HSE predicts that barium magnesium zinc germanide (Ba4MgZn3Ge4) (space group I-42m) (remark: without LO-TO splitting) has a highest-frequency Γ mode without LO–TO splitting of 261 1/cm.

rSCAN predicts that Hg2CdSTe2 (space group C222) (remark: doubtful: it includes the strain energy of another functional's geometry) has a formation enthalpy of -0.2 eV atom⁻¹.

r²SCAN gives BiZn2Sr2SbF2 (space group P4mm) a lowest q = 0 optical phonon frequency ν_opt (minus sign if imaginary) of 35.58 1/cm.

HSE gives intermetallic TaCo2In (space group Fm-3m) a magnetic moment of 0.6 μB/atom.

r²SCAN predicts that magnesium sulfide (MgS) (space group P63mc) has a crystal density of 2.072 g cm⁻³, an average nearest-neighbor distance of 2.447 Å, a unit cell dimension a of 4.004 Å, a lattice constant c of 19.51 Å and a smallest separation between any magnesium atom and another atom of 2.444 Å. In experiments on MgS (cubic, Fm-3m), the density is 2.68 g/cm³ (298 K).

HSE predicts that B2 CoGa (space group Pm-3m) (remark: without LO-TO splitting) has a highest-frequency Γ mode without LO–TO splitting of 241 1/cm.

GW (G₀W₀@r2SCAN) gives CdHg3Zn4Te8 (space group P3m1) a computed lowest direct band-gap energy E_dir of 0.811 eV.

GGA-PBEsol predicts that Tl2PBi (space group I-42d) has a volume per atom of 33 Å³ per atom.

SOGGA11 gives barium gold phosphide (Ba2AuP) (space group Fm-3m) an incompressibility of 29 GPa.

GGA-PBEsol gives scandium gallium aluminum nitride (ScGa2AlN4) (space group Pmm2) (remark: without LO-TO splitting) a highest-frequency Γ mode without LO–TO splitting of 713 1/cm.

r²SCAN predicts that niobium sulfide (NbS) (space group P-6m2) has an incompressibility of 189 GPa.

PET-OMAD-S (machine-learned potential) gives intermetallic TiMo7 (space group Cmmm) a G_VRH of 82.38 GPa, an E_VRH of 221.6 GPa, a VRH Poisson's ratio of 0.345, a longitudinal sound velocity v_l (polycrystalline) of 5.968 km s⁻¹, a v_t (polycrystal) of 2.902 km s⁻¹ and a Θ_D (elastic) of 391.3 K.